DFT results

Task: estimate the r2SCAN+rVV10 shifted to the HSE06 gap result for C18H18O4S2 (C2).
Answer: direct absorption onset at α = 1 μm⁻¹ 3.57 eV, computed offset of the absorption onset above the band gap 0.16 eV, direct absorption onset at α = 10 μm⁻¹ 3.63 eV, coefficient of direct absorption for 589 nm light 0.00 per μm and ideal solar cell efficiency η (thickness L = 0.5 μm, direct absorption) 1.0 %

Task: estimate the r2SCAN meta-GGA result for AlMg2NaS4 (I-42m).
Answer: mh* (ab plane) 2.9 m_e and hole mass parallel to the c-axis 3.7 m_e

Q: What does r2SCAN+rVV10 give for KPbPtBr6 (P1)?
A: The abs(m_spin) on Pt (SOC) is 0.47 Bohr magnetons.

Task: estimate the r2SCAN meta-GGA result for K2Mo2O11Se2 (Pnma).
Answer: conduction-band density-of-states effective mass 8.6 m_e, conduction band effective density of states Nc at 300 K 6.3e+20 cm⁻³, energy separation between the two lowest conduction bands 0.00 eV, effective mass of a hole (m*h) 6.0 m_e, hole DOS effective mass 9.0 m_e and effective density of states in the valence band at 300 K 6.8e+20 cm⁻³